Calculated properties

| Crystal | Symmetry | Case | Functional | Result | experiment |
|---|---|---|---|---|---|
| Al4Li5(10-10) surface | P-3m1, #164 | t_film = 3.8 Å | GGA-PBEsol | average nearest-neighbor distance 2.667 Å; height difference between the highest and lowest nuclei in the film 3.838 Å; separation of the closest pair of atoms 2.634 Å | - |
| PtTe | R-3m, #166 | Sb-on-Te substitution (Sb_Te), doped with 25% antimony | GGA-PBE | electronic density of states near the Fermi level (within about 0.4 eV) 0.490 states/eV per atom | - |
| C2MoTi | R-3m, #166 | - | r²SCAN | electronic density of states near the Fermi level (within about 0.2 eV) 0.318 states/eV per atom; average electron speed at the Fermi level 5.415 10⁵ m/s | - |
| ordered MgSn0.5Si0.5N2 | C2, #5 | Al-on-Sn substitution (Al_Sn), 1 of 4 replaced | GGA-PBE | total spin moment per cell 0.999 Bohr magnetons; largest on-site spin moment 0.133 Bohr magnetons | - |
| Heusler Ag2LiSn | - | - | GGA-PBE | electronic density of states near the Fermi level (within about 0.4 eV) 0.239 states/eV per atom | - |
| Au | - | (111) slab, thickness ~12 Å, Pt replacing the outermost Au atoms | WC | electronic density of states near the Fermi level (within about 0.2 eV) 0.587 states/eV per atom | - |
| ordered Si0.625Ge0.375 | P-43m, #215 | - | PBEsol0 | calculated band gap 1.63 eV | - |
| monoclinic HfO2 | P21/c, #14 | - | HSE06@PBE | calculated band gap 5.83 eV | band gap 5.8 eV (monoclinic) |